Simulation summary

HSE06 on r2SCAN geometries predicts that an O atom (bonded to 1 Ga and 3 Zn at 1.97 to 2.05 Å) in In-Ga-Zn oxide (amorphous, 1:1:4 metal atomic ratio) (quenched, defect-free, sample ID 2) (remark: such values missed their lab check; a learned potential made the glass) has a C_Q (e²qQ/h) of ¹⁷O of -2.20 MHz.
HSE06 on r2SCAN geometries predicts that an O atom (bonded to 4 In at 2.10 to 2.30 Å) in amorphous In2O3 (defect-free, quenched sample 4) (remark: such values missed their lab check; a learned potential made the glass) has a C_Q (e²qQ/h) of ¹⁷O of 2.29 MHz.